Computed values

Q: What does PBE0-D3(BJ)/SMD//B3LYP-D4 give for HF-induced splitting of ScF2(H2O)-NHSc(OH)2(H2O) (ScN model cluster) at its Sc–N bond with H3O⁺ as co-reactant under aqueous conditions (3 more waters included explicitly, 1 mol dm⁻³ etchant with its components already associated, metal first takes up the new ligand) (remark: this method missed its lab check; the change with temperature is unreliable; the metal has fewer neighbors than in many solids, so may react far more easily than its film; the metal may hold too few waters; ωB97M-V's barriers on metals are below measured ones; forms with a further bridge, which can be much lower, were left out)?
A: The log10 of the reaction rate per bond in 1/s from the Eyring equation at 80 °C with the preassociated etchant complex at 1 M is 5.6.

Q: What does r²SCAN give for cleavage along the (100) plane of barium fluoride BaF2 (space group Fm-3m, no. 225) (fluorite structure, the atoms of one plane divided between the two faces, both surfaces F-terminated)?
A: The longitudinal modulus along the plane normal is 94 GPa.

Q: What does rev-vdW-DF2 give for an ordered monolayer of the sulfonic acid C10H5F17O3S (R-SO3H → RSO3* + ½ H2, R = 1H,1H,2H,2H-perfluorodecyl) on unmodified aluminum (111) (2.9 molecules/nm², 1 per cell) (remark: not checked against measurements; a thicker slab binds a little more weakly)?
A: The SAM formation energy per molecule vs the unfunctionalized surface and gas-phase precursor (negative if exothermic) is -2.67 eV and the reaction energy per unit area relative to the uncoated surface and gas-phase molecules (negative = favorable) is -7.7 eV/nm².

Q: What does r²SCAN give for crystalline BP (F-43m) containing 3.12 Si_P impurities per hundred P sites (1.3×10²¹ cm⁻³) (neutral dopants arranged periodically, fixed undoped r2SCAN cell, without spin-orbit interaction) (remark: the same calculation in HSE06 missed its lab check)?
A: The rigid-band optical mass of the undoped host at the same hole density is 0.416 m_0 and the unscreened plasma frequency ħω_p (rigid-band model of the undoped host, same hole density) is 2.11 eV.